YHBrI in P6₃mc (under 2 GPa) was studied in HSE06+D3, where its calculated electronic band gap equals 3.98 eV. Ag₂GeS₂Te in Imm2 was studied in HSE06, where its calculated electronic band gap equals 0.99 eV.